DFT results

Task: estimate the r2SCAN meta-GGA result for CrFe5Ir6 [Immm].
Answer: mean Bader atomic volume of chromium 9.1 Å3, mean Bader atomic volume of iron 9.4 Å3 and mean Bader atomic volume of iridium 17.4 Å3